Simulation summary

1. In2Se5 (C2): r2SCAN+rVV10 density 5.26 g/cm³, cohesive energy 3.13 eV/atom
2. Zr3AsS4 (R-3m): r2SCAN density 4.28 g/cm³, energy above competing phases 50 meV/atom, cohesive energy 5.62 eV/atom, states at Fermi level 0.26 per eV per atom
3. LaGa2 (P6/mmm): r2SCAN density 6.44 g/cm³, energy above competing phases -73 meV/atom, cohesive energy 4.02 eV/atom, states at Fermi level 0.45 per eV per atom
4. SrTi3O7 (Cm): r2SCAN density 4.26 g/cm³, energy above competing phases 36 meV/atom, cohesive energy 6.60 eV/atom
5. SnSe2 (P42/nmc): r2SCAN+rVV10 density 5.22 g/cm³, energy above competing phases 67 meV/atom, cohesive energy 3.33 eV/atom; vs measured: SnSe2 (P-3m1): cohesive energy = 3.03 eV per atom (heats of formation); SnSe2 (trigonal, P-3m1): density = 6.01 g/cm³
6. La3AlN (P63/mmc): r2SCAN density 5.71 g/cm³, energy above competing phases 32 meV/atom, cohesive energy 4.89 eV/atom, states at Fermi level 0.57 per eV per atom
7. Re2Ga3 (I4/mmm): optB86b-vdW density 13.25 g/cm³, energy above competing phases 271 meV/atom, states at Fermi level 0.76 per eV per atom
8. Si4O7 (C2/c): r2SCAN density 3.08 g/cm³, energy above competing phases 134 meV/atom, cohesive energy 6.25 eV/atom
9. Mn2Co3Si (Cmmm): r2SCAN density 7.81 g/cm³, energy above competing phases 58 meV/atom, cohesive energy 4.55 eV/atom, states at Fermi level 0.41 per eV per atom
10. Ba7Zr8O24 (Pm-3m): r2SCAN density 5.81 g/cm³, energy above competing phases 70 meV/atom, cohesive energy 6.71 eV/atom, states at Fermi level 0.35 per eV per atom
11. H2Si2C2O (P-3m1): r2SCAN+rVV10 density 2.43 g/cm³, energy above competing phases 54 meV/atom, cohesive energy 5.48 eV/atom
12. Tl2TiO3 (Pnma): r2SCAN density 7.22 g/cm³, energy above competing phases -49 meV/atom, cohesive energy 4.97 eV/atom
13. Ti5Fe4Hg2 (I4/mmm): r2SCAN density 8.58 g/cm³, cohesive energy 4.06 eV/atom, states at Fermi level 0.73 per eV per atom
14. EuZn15Ge16As24P8 (P1): r2SCAN density 5.08 g/cm³, energy above competing phases 39 meV/atom, cohesive energy 3.09 eV/atom
15. NaSrTeF (P4/nmm): r2SCAN density 4.31 g/cm³, energy above competing phases 64 meV/atom, cohesive energy 3.96 eV/atom
16. Mn2Co5Ir13 (P4/mmm): r2SCAN density 18.07 g/cm³, energy above competing phases 48 meV/atom, cohesive energy 6.20 eV/atom, states at Fermi level 0.93 per eV per atom
17. Sr8Cu4(NO4)(AsO4)7 (Pm): r2SCAN+U density 4.25 g/cm³, energy above competing phases 45 meV/atom
18. Rb2CaHfO4 (Pbcm): r2SCAN+rVV10 density 5.98 g/cm³, energy above competing phases -4 meV/atom, cohesive energy 5.63 eV/atom
19. Ti6C5Sb (R3m): r2SCAN density 5.57 g/cm³, energy above competing phases 15 meV/atom, cohesive energy 6.63 eV/atom, states at Fermi level 0.19 per eV per atom
20. NbOCl2 (C2): r2SCAN+D4 density 3.63 g/cm³, energy above competing phases -38 meV/atom
21. orthorhombic CaGe2O5: r2SCAN density 5.08 g/cm³, energy above competing phases -12 meV/atom, cohesive energy 5.29 eV/atom; vs measured: CaGe2O5 (phase not stated): density = 4.86 g/cm³
22. Li3Al3Sb2Te2Br2 (P-4m2): r2SCAN+rVV10 density 3.78 g/cm³, energy above competing phases 18 meV/atom, cohesive energy 3.39 eV/atom
23. AlPoI (Pmn21): r2SCAN+rVV10 density 5.39 g/cm³, energy above competing phases -35 meV/atom, cohesive energy 3.06 eV/atom
24. AuScHf2N2 (P63/mmc): LDA density 12.64 g/cm³, energy above competing phases 99 meV/atom, states at Fermi level 0.23 per eV per atom